DFT results

r2SCAN run on Mo₃B₂ in #127 finished: magnetic moment = 0.00 μ_B/atom
PBEsol run on Li2MgAl3 in I41/amd finished: magnetic moment = 0.00 μ_B/atom
r2SCAN run on Zn₃Pt₄Ge₅ in #115 finished: magnetic moment = 0.00 μ_B/atom
r2SCAN+D4 run on V₂Te₄O₁₃ in #14 finished: magnetic moment = 0.00 μ_B/atom
r2SCAN+rVV10 run on Bi₂Pb₅Hg in #139 finished: magnetic moment = 0.00 μ_B/atom
r2SCAN run on Os₂Zr in #139 finished: magnetic moment = 0.00 μ_B/atom
r2SCAN run on ZnWO₄ (zinc tungsten oxide) in #13 finished: magnetic moment = 0.00 μ_B/atom
r2SCAN run on CuNa₃OTe in #107 finished: magnetic moment = 0.00 μ_B/atom
r2SCAN+rVV10 run on Cu₃SeS₂ in #63 finished: magnetic moment = 0.00 μ_B/atom
r2SCAN+rVV10 run on BaNH (barium imide) in #107 finished: magnetic moment = 0.00 μ_B/atom
r2SCAN run on BaCdOTe in Cmc21 finished: magnetic moment = 0.00 μ_B/atom
r2SCAN run on PtLa in #63 finished: magnetic moment = 0.00 μ_B/atom
r2SCAN+rVV10 run on TlNaCl₄ in #121 finished: magnetic moment = 0.00 μ_B/atom
r2SCAN+rVV10 run on GeClF in #19 finished: magnetic moment = 0.00 μ_B/atom
HSE06 run on Li₄BN₅ in #65 finished: magnetic moment = 0.00 μ_B/atom
r2SCAN+rVV10 run on Re₂Y₂I in #194 finished: magnetic moment = 0.00 μ_B/atom
r2SCAN run on PdSrN in #194 finished: magnetic moment = 0.00 μ_B/atom
r2SCAN run on Be₂IrNi in #225 finished: magnetic moment = 0.00 μ_B/atom
r2SCAN+rVV10 run on CdCuCsS₂ in #20 finished: magnetic moment = 0.00 μ_B/atom
PBE run on Zr₂SiAs₃ in #115 finished: magnetic moment = 0.00 μ_B/atom
PBEsol run on LuLiCs₂Br₆ in #164 finished: magnetic moment = 0.00 μ_B/atom
r2SCAN run on PdCaC₃ in #191 finished: magnetic moment = 0.00 μ_B/atom
HSE06 run on LuLi₂SbS₄ in #5 finished: magnetic moment = 0.00 μ_B/atom
r2SCAN+rVV10 run on SbBr₃ (antimony(III) bromide) in #167 finished: magnetic moment = 0.00 μ_B/atom
r2SCAN run on ThNF (thorium nitride fluoride) in #129 finished: magnetic moment = 0.00 μ_B/atom
rev-vdW-DF2 run on NbBr₂F₂ in #65 finished: magnetic moment = 0.00 μ_B/atom
r2SCAN run on RbSr(CO3)F in P-6m2 finished: magnetic moment = 0.00 μ_B/atom
r2SCAN+U run on CrLi₂O₃ in #12 finished: magnetic moment = 0.00 μ_B/atom
r2SCAN run on TaHfB₄ in #71 finished: magnetic moment = 0.00 μ_B/atom
r2SCAN+rVV10 run on AlKAs₂ in #69 finished: magnetic moment = 0.00 μ_B/atom
r2SCAN+rVV10 run on Br₃Cl₂F₃ in #8 finished: magnetic moment = 0.00 μ_B/atom
r2SCAN+rVV10 run on ordered CsHg₂.₅Cd₀.₅ in #63 finished: magnetic moment = 0.00 μ_B/atom